| crystal | space group | theory | bulk modulus K [GPa] |
|---|---|---|---|
| AgLiIn2Se4 | I-4 | PET-OMat-S (machine-learned potential) | 36 |
| ZnSnSbBi | R3m | PET-OMat-S (machine-learned potential) | 36 |
| In3PBi2 | P3m1 | PBEsol | 41 |
| Au6Sb3Te2Se | Cm | PET-OMAD-S (machine-learned potential) | 85 |